- (11-20)-oriented Ta2WMoP4 surface (space group P-6m2, #187), slab thickness = 6.5 Å: r2SCAN+rVV10 workfunction 4.42 eV
- YRhH6 (space group R-3m, #166): DFT (PBEsol) calculated maximum gap around the Fermi energy 0.884 eV, calculated energy separation between the highest filled and lowest empty states 0.884 eV